compound  space group  method  hole eff. mass (directional harmonic avg.) [m_e]
AgSnInSe3  Cmcm  DFT-LDA  0.352
RaMg2S3  Immm  r²SCAN  0.525